Computed values

Mg5SeS4 (I4/m), temperature: 600, bands: hse06, carriers: electrons, doping: 19 | AMSET without the carriers' screening of phonons (r2SCAN's bands fitted to HSE06's, with spin-orbit coupling) | μ_n at 600 K from AMSET: 23 cm² V⁻¹ s⁻¹ | AMSET electron mobility along the second-best axis at 600 K: 23 cm² V⁻¹ s⁻¹ | relative contribution of polar optical phonons to electron scattering in the pure crystal at 600 K: 99 % | intrinsic electron–polar-phonon scattering rate at 600 K: 217.6 per ps | electron mobility at n = 10¹⁹ cm⁻³ and 600 K (AMSET): 21 cm² V⁻¹ s⁻¹ | n-type electrical conductivity from AMSET at a carrier density of 10¹⁹ cm⁻³ and T = 600 K: 33 S/cm
TiVN (P4/nmm) | isotropic Eliashberg theory in PBEsol | superconducting critical temperature T_c from the isotropic Eliashberg equations: 0.0 K
RbAg2AsO4 (I-42m) | DFT (r2SCAN) | atomic volume: 16 Å³ per atom
fergusonite holmium tantalate (C2/c) | DFT (r2SCAN) | compression modulus: 171 GPa
YHg2Te (Cmcm) | r2SCAN+rVV10 | ρ_calc: 9.89 g cm⁻³ | E_hull (compound itself excluded from the hull): 1 meV per atom | E_coh per atom: 2.94 eV atom⁻¹ | total DOS at the Fermi energy: 0.48 per eV per atom
BeZnGe2Sb4 (I-42m) | HSEsol | formation energy per atom: 0.0 eV atom⁻¹
SrV4O10 (P-1), temperature: 300, mass of: Sr, mass: 300.0 | Boltzmann equation in the hybrid HSE06, with Sr's mass set to 300 | HSE06-BTE average phonon linewidth normalized by frequency at 300 K with mass substitution on one element: 2.32 % | coherence fraction κ_C/κ_L at 300 K (HSE06 phonon BTE, one element's mass changed): 21.19 % | Γ_4ph/Γ_total of heat-carrying modes (300 K, BTE, HSE06, modified mass for one element): 6.9 % | κ_L-weighted median phonon MFP at 300 K (HSE06 BTE, one element's atomic mass modified): 11.9 nm
LaPr3Ga4O12 (Pm) | DFT (r2SCAN) | ρ_calc: 7.31 g cm⁻³ | E_hull (compound itself excluded from the hull): 1 meV per atom
LuZnAsO (P4/nmm) | DFT (r2SCAN) | shear modulus of elasticity: 36 GPa | Young's modulus: 95 GPa
ilmenite magnesium titanate | DD-r2SCANH | energy by which the lowest direct gap exceeds the band gap with the DD-r2SCANH functional: 0.02 eV
ScInTe3 (R3m), temperature: 300, grain: 1 | r2SCAN+rVV10 | c-axis phonon thermal conductivity κ_ph at T = 300 K (Boltzmann transport equation, r²SCAN meta-GGA): 1.47 W/(m K)
InAl3As4 (P-43m) | HSEsol | formation energy per atom: -0.5 eV atom⁻¹